bare Mo(110) surface, ordered monolayer of the thiol C11H22S (R-SH → RS* + ½ H2, R = undec-10-enyl), 4.77 molecules per nm², 1 per cell
functional: rev-vdW-DF2
no. of gauche bonds in tails: 0 per cell
average number of bonds formed with the substrate: 3 per molecule
average S–Mo bond length (molecule–surface): 2.47 Å

(-111) face of bare monoclinic ZrO2, ordered monolayer of the thiol C18H38S (R-SH → RS* + H*, R = octadecyl, H* on a surface anion), 4.51 molecules per nm², 2 per cell
functional: rev-vdW-DF2
remark: protons moved, so the layer isn't quite the equation's product
no. of gauche bonds in tails: 0 per cell
average number of bonds formed with the substrate: 1 per molecule
average S–Zr bond length (molecule–surface): 2.78 Å

clean α-Al2O3(0001) surface, ordered monolayer of the sulfonic acid C4H10O3S (R-SO3H → RSO3* + H*, R = butyl, H* on a surface anion), 5.11 molecules per nm², 1 per cell
functional: rev-vdW-DF2
no. of gauche bonds in tails: 0 per cell
average number of bonds formed with the substrate: 2 per molecule
average O–Al bond length (molecule–surface): 1.99 Å

bare rutile SnO2(110), ordered monolayer of the phosphonic acid C18H39O3P (R-PO(OH)2 → RPO3H* + H*, R = octadecyl, H* on a surface anion), 3.11 molecules per nm², 2 per cell
functional: rev-vdW-DF2
remark: sensitive to the slab's thickness; a proton has passed between the heads, so the equation gives their average form
no. of gauche bonds in tails: 0 per cell
average number of bonds formed with the substrate: 1.5 per molecule
average O–Sn bond length (molecule–surface): 2.10 Å

bare Cu(100), ordered monolayer of the carboxylic acid C9H18O2 (R-COOH → RCOO* + ½ H2, R = octyl), 3.94 molecules per nm², 1 per cell
functional: rev-vdW-DF2
no. of gauche bonds in tails: 0 per cell
average number of bonds formed with the substrate: 3 per molecule
average O–Cu bond length (molecule–surface): 2.06 Å

α-quartz SiO2(0001) with 9.7 geminal silanols per nm², ordered monolayer of the aminosilane C16H34F3NSi (O-H* + R-SiMe2(NMe2) → O-SiMe2R* + HNMe2, R = 12,12,12-trifluorododecyl), 1.95 molecules per nm², 2 per cell
functional: rev-vdW-DF2
no. of gauche bonds in tails: 0 per cell
average number of bonds formed with the substrate: 1 per molecule
average Si–O bond length (molecule–surface): 1.71 Å

bare W(110) surface, ordered monolayer of the alcohol C4H10O (R-OH → RO* + ½ H2, R = butyl), 4.72 molecules per nm², 1 per cell
functional: rev-vdW-DF2
no. of gauche bonds in tails: 0 per cell
average number of bonds formed with the substrate: 3 per molecule
average O–W bond length (molecule–surface): 2.23 Å

bare Co(0001) surface, ordered monolayer of the carboxylic acid C5H10O2 (R-COOH → RCOO* + ½ H2, R = butyl), 4.76 molecules per nm², 1 per cell
functional: rev-vdW-DF2
no. of gauche bonds in tails: 0 per cell
average number of bonds formed with the substrate: 2 per molecule
average O–Co bond length (molecule–surface): 1.98 Å

bare rutile TiO2(110), ordered monolayer of the phosphonic acid C12H27O3P (R-PO(OH)2 → RPO3H* + H*, R = dodecyl, H* on a surface anion), 5.23 molecules per nm², 2 per cell
functional: rev-vdW-DF2
remark: sensitive to the slab's thickness; not every molecule is bonded to the surface; protons moved, so the layer isn't quite the equation's product
no. of gauche bonds in tails: 0 per cell
average number of bonds formed with the substrate: 1 per molecule
average O–Ti bond length (molecule–surface): 2.07 Å

bare monoclinic HfO2(001), ordered monolayer of the amine C4H11N (R-NH2 → RNH2*, R = butyl), 2.53 molecules per nm², 2 per cell
functional: rev-vdW-DF2
remark: includes a rearrangement of the surface
no. of gauche bonds in tails: 0 per cell
average number of bonds formed with the substrate: 1 per molecule
average N–Hf bond length (molecule–surface): 2.32 Å

(001) face of bare monoclinic WO3, ordered monolayer of the thiol C8H18S (R-SH → RS* + H*, R = octyl, H* on a surface anion), 1.84 molecules per nm², 1 per cell
functional: rev-vdW-DF2
remark: protons moved, so the layer isn't quite the equation's product
no. of gauche bonds in tails: 0 per cell
average number of bonds formed with the substrate: 1 per molecule
S(molecule)–W(surface) bond length: 2.79 Å

Si(111), with one H on each top Si atom, ordered monolayer of the alkene C14H28 (Si-H* + R-CH=CH2 → Si-CH2CH2R*, R = dodecyl), 5.21 molecules per nm², 2 per cell
functional: rev-vdW-DF2
no. of gauche bonds in tails: 0 per cell
average number of bonds formed with the substrate: 1 per molecule
average C–Si bond length (molecule–surface): 1.93 Å

bare GaN(10-10), ordered monolayer of the thiol C18H38S (R-SH → RS* + H*, R = octadecyl, H* on a surface anion), 2.43 molecules per nm², 2 per cell
functional: rev-vdW-DF2
no. of gauche bonds in tails: 0 per cell
average number of bonds formed with the substrate: 1.5 per molecule
average S–Ga bond length (molecule–surface): 2.43 Å

bare Ta(110) surface, ordered monolayer of the thiol C4H10S (R-SH → RS* + ½ H2, R = butyl), 3.72 molecules per nm², 2 per cell
functional: rev-vdW-DF2
no. of gauche bonds in tails: 0 per cell
average number of bonds formed with the substrate: 4 per molecule
average S–Ta bond length (molecule–surface): 2.58 Å

bare Au(111), ordered monolayer of the carboxylic acid C9H18O2 (R-COOH → RCOO* + ½ H2, R = octyl), 4.58 molecules per nm², 1 per cell
functional: rev-vdW-DF2
remark: without the herringbone reconstruction
no. of gauche bonds in tails: 0 per cell
average number of bonds formed with the substrate: 2 per molecule
average O–Au bond length (molecule–surface): 2.24 Å

bare (100)-oriented TiN surface, ordered monolayer of the thiol C11H24OS (R-SH → RS* + ½ H2, R = 11-hydroxyundecyl), 4.48 molecules per nm², 2 per cell
functional: rev-vdW-DF2
no. of gauche bonds in tails: 0 per cell
average number of bonds formed with the substrate: 2 per molecule
average S–Ti bond length (molecule–surface): 2.62 Å